First-principles data

TeSeO4 (Ima2)
functional: r²SCAN
separation between the STH level and the top of the valence band: 1.41 eV
self-trapping energy of the hole polaron: 0.54 eV

CaScGe (I4/mmm)
functional: r²SCAN
mass per unit volume: 3.54 g/cm³
E_coh: 4.06 eV atom⁻¹
electronic density of states at the Fermi level N(EF): 0.393 per eV per atom

Ti3VPt4Si4 (P-43m)
functional: r²SCAN
bulk elastic modulus: 179 GPa

CsCuTiSeS2 (Cmcm)
functional: r²SCAN+rVV10
net spin moment: 0.00 Bohr magnetons per atom